Calculations on Y6CoTe2 (Amm2) with r2SCAN meta-GGA yield an enthalpy of formation of -0.7 eV atom⁻¹.

With DFT (PBE), we obtain for ErPdTl (P6̄2m) (remark: 4f moments left out) a net magnetic moment μ of 0.0 Bohr magnetons per atom.

Calculations on Cs₂V₂HF₅ (Ama2) with r2SCAN+U yield an enthalpy of formation of -2.6 eV atom⁻¹.

Calculations on YZr₂CuGa₂ (Cmcm) with r2SCAN meta-GGA yield an enthalpy of formation of -0.5 eV atom⁻¹.